Calculated properties

MgZnS2 (I-42d)
functional: DFT (r2SCAN)
magnetic moment: 0.00 μB/atom

Sc2CuGa (Fm-3m)
functional: DFT (r2SCAN)
magnetic moment: 0.00 μB/atom